## reactant complex of the gas-phase ligand exchange Co(tmeda)Cl2 + Al(CH3)3 → Co(tmeda)(CH3)Cl + Al(CH3)2Cl, quartet; tmeda: tetramethylethylenediamine
ωB97X-D3(BJ) results
Al–Cl separation for the bond created by the reaction: 2.42 angstrom
bond order (Mayer) of the Al–Cl bond formed on going from reactants to products: 0.43